Simulation summary

The Cu-Zn pair (Cu_i–Zn_Si) in diamond cubic elemental silicon [Fd-3m] (charge 0, spin 1/2, about Cs symmetry, nucleus: Si with 4 Si at 2.36 to 2.37 Å, 3.82 Å from the atom with the most spin, mean of 2 alike) was studied in PBEsol on HSE06 geometries, where its Voronoi atomic spin population ρ equals 0.024 electrons.